Simulation summary

When amorphous Te40Ge32As18Sb10 is calculated with HSE06 (remark: a learned potential made the glass), the theoretical electronic gap not counting tail states is 1.36 eV.
When amorphous La2O3-ZrO2-SrO (molar ratio 25.8:49.1:25.2) is calculated with r2SCAN with HSE06's shift (remark: a learned potential made the glass), the theoretical Tauc-plot optical bandgap is 5.18 eV and the n (λ = 633 nm) is 2.047.
When amorphous Al0.37La0.37Hf0.26O1.27N0.24 is calculated with r²SCAN (remark: a learned potential made the glass), the DC dielectric constant is 18.8.
We ran r²SCAN on amorphous W70Si17Cu13 (remark: a learned potential made the glass) and found that its dens. is 15.55 g/cm³, its mean coordination number (MCN) is 12.3, its mean bond distance is 2.785 Å and its ΔEf is 0.263 eV per atom.
We ran r2SCAN with HSE06's shift on amorphous Ge44Se39Te17 (remark: a learned potential made the glass; this method failed a lab check: Tauc gap, between like materials) and found that its theoretical Tauc-plot optical bandgap is 0.721 eV.
When amorphous Te36S31Sb19Ge14 is calculated with r2SCAN with HSE06's shift (remark: a learned potential made the glass), the n (λ = 1550 nm) is 3.315.
We ran r²SCAN on amorphous C20N34Si46 (mass density 2.736 g cm⁻³) (remark: a learned potential made the glass) and found that its DC dielectric constant is 10.0.
We ran r2SCAN with HSE06's shift on amorphous HfO2-Al2O3-TiO2-SrO (molar ratio 59.1:13.6:20.5:6.8) (remark: a learned potential made the glass) and found that its theoretical Tauc-plot optical bandgap is 4.60 eV and its n (λ = 633 nm) is 2.012.
When amorphous B67Si18C15 at 2.455 g/cm³ is calculated with r2SCAN+rVV10 (remark: a learned potential made the glass), the Young's modulus is 251 GPa, the mean coordination number (MCN) is 4.98, the mean bond distance is 1.842 Å, the ΔEf is 0.297 eV per atom and the pressure (−Tr(σ)/3) is -3.6 GPa.
When amorphous Ge39Ba37Si24 oxide is calculated with r2SCAN+rVV10 (remark: a learned potential made the glass), the dens. is 4.398 g/cm³, the Young's modulus is 48.8 GPa, the average number of nearest neighbors per cation is 5.42, the mean bond distance is 2.289 Å and the ΔEf is -2.59 eV per atom.
We ran r2SCAN with HSE06's shift on amorphous SiO2-Al2O3-GeO2 (molar ratio 60.5:16.3:23.3) (remark: a learned potential made the glass) and found that its theoretical Tauc-plot optical bandgap is 5.53 eV and its n (λ = 633 nm) is 1.536.
When amorphous HfO2-ZrO2-Al2O3-SiO2 (molar ratio 38.9:32.2:11.1:17.8) is calculated with r2SCAN+rVV10 (remark: a learned potential made the glass), the dens. is 6.122 g/cm³, the Young's modulus is 128 GPa, the average number of nearest neighbors per cation is 5.73, the mean bond distance is 2.016 Å and the ΔEf is -3.47 eV per atom.
When amorphous Se67Sb23Ge10 is calculated with r2SCAN with HSE06's shift (remark: a learned potential made the glass), the n (λ = 1550 nm) is 3.004.
We ran r2SCAN+rVV10 on amorphous H25N30Si45 (mass density 2.407 g cm⁻³) (remark: a learned potential made the glass) and found that its Young's modulus is 127 GPa, its mean bond distance is 1.905 Å, its ΔEf is -0.477 eV per atom and its pressure (−Tr(σ)/3) is 1.9 GPa.
We ran r2SCAN with HSE06's shift on amorphous HfO2-ZrO2-Al2O3 (molar ratio 47.4:37:15.6) (remark: a learned potential made the glass) and found that its theoretical Tauc-plot optical bandgap is 5.33 eV and its n (λ = 633 nm) is 2.052.
When amorphous Si0.65B0.35O1.3N0.35 is calculated with r²SCAN (remark: a learned potential made the glass), the DC dielectric constant is 4.40.